Computed values

4H-tin(IV) sulfide (P6<sub>3</sub>mc) by PBE+D3 (remark: doubtful: it includes the strain energy of another functional's geometry) → ΔH<sub>f</sub> -0.47 eV atom⁻¹ [lab value: SnS2 (berndtite, P-3m1): formation enthalpy -0.578 eV/atom]
rubidium gallium fluoride RbGaF<sub>4</sub>, thin film exposing the (100) face, about 7 Å thick (on the ordered crystal's own axes) by GGA-PBE → electron affinity χ 2.99 eV
rhombohedral Cd<sub>4</sub>S<sub>2</sub>SeTe (R3m), neutral Se<sub>S</sub> center (site 2 of 2), 32-atom cell, from the pure elements by WC (remark: doubtful: it includes the strain energy of another functional's geometry) → formation enthalpy 0.19 eV
rutile iridium dioxide, (001) facet, 8.0 Å film by GGA-PBE → surface energy 2.43 J/m^2
Cd2Zn3S4Se (R3m), (11-20) surface, 4.0 Å film by GGA-PBE → IP 6.05 eV
tetragonal Co-Cu compound CoCu<sub>2</sub> (I4/mmm), (100) facet, 3.7 Å film by GGA-PBEsol → magnetization M 0.59 μB per atom
tetragonal Na-Zn compound Na<sub>2</sub>Zn (I4/mcm), (101) facet, 6.7 Å film by GGA-PBE → surface energy 0.29 J/m^2
cubic ordered CdSe<sub>0.75</sub>S<sub>0.25</sub> (P-43m) by GGA-PBE → Hill-averaged shear modulus G<sub>H</sub> 15.26 GPa, E<sub>VRH</sub> 41.31 GPa, enthalpy of mixing ΔH<sub>mix</sub> from the F-43m end members CdS and CdSe 4.424 meV per atom